r²SCAN run on Sc3Ti5N8 in R-3m, no. 166, neutral Ti antisite on the Sc site, relative to the pure elements, supercell of 32 atoms finished: energy of formation = 0.60 eV
r2SCAN+D3(BJ) run on PbCdI4 in C2/m, no. 12, 2D sheet, 2L finished: electron affinity = 3.74 eV
vdW-DF-cx run on Y2HfIr3 in P4/mmm finished: density of states N(E) averaged over approximately EF ± 0.4 eV = 0.527 states/eV per atom
GGA-PBEsol run on TaNb3W2C3 in P3m1, no. 156, neutral Nb-site vacancy (site 3 of 3), relative to the pure elements, supercell of 36 atoms finished: energy of formation = 4.45 eV
r2SCAN+rVV10 run on Ni6SnSe2 in I4mm, no. 107 finished: density of states N(E) averaged over approximately EF ± 0.2 eV = 0.618 states/eV per atom
WC run on Mg2HgZnS4 in I-42m, (100) surface, 14.2 Å film finished: theoretical Eg (direct) = 1.911 eV
r2SCAN+SOC run on Zr4Au3In in P4/mmm, no. 123, neutral Zr antisite on the In site, relative to the pure elements, supercell of 32 atoms finished: energy of formation = 1.01 eV
r2SCAN-L run on LaSc3O6 in R3, no. 146 (remark: doubtful: the cell isn't fully relaxed) finished: direction-averaged hole mass mh (harmonic mean) = 2.307 m₀, ΔE_mix vs. R-3c La2O3 and R-3c Sc2O3 = -0.841 meV/atom
r²SCAN run on SrPdIn in Pnma finished: cell volume per atom = 25.0 Å3/atom
HSE run on NbRu2Pt in P4/mmm, no. 123 finished: density of states N(E) averaged over approximately EF ± 0.4 eV = 0.512 states/eV per atom
HSE run on Mo2CrRuN4 in P3m1, no. 156, neutral Ru-site vacancy, calculated in a cell of 32 atoms finished: density of states N(E) averaged over approximately EF ± 0.4 eV = 0.314 states/eV per atom
rev-vdW-DF2 run on La2GeBr2 in C2/m, no. 12 finished: lattice constant a = 7.600 Å, unit cell dimension b = 4.397 Å, c = 10.24 Å, D_calc = 5.106 g/cc, average nearest-neighbor distance = 3.069 Å, average distance d_avg from Ge to the 6 nearest atoms = 3.056 Å
r²SCAN run on NiCu2Al in I4/mmm finished: lattice constant a = 3.516 Å, c = 7.537 Å
r2SCAN+rVV10 run on Zn3Al2Se6 in R3, no. 146, S dopant on a Se site (site 1 of 4), substitution level 1/24 finished: theoretical max. energy gap near EF = 2.413 eV, theoretical HOMO-LUMO gap = 2.413 eV
r²SCAN run on Nb4AlC3 MAX phase, Mg dopant on an Al site, dopant: Mg, 25% finished: density of states N(E) averaged over approximately EF ± 0.4 eV = 0.304 states/eV per atom
r2SCAN+D3(BJ) run on ordered Hf0.25Zr0.5Ti0.25S2 in P2, no. 3, 2D sheet, 2L finished: energy of cleavage = 0.37 J/m^2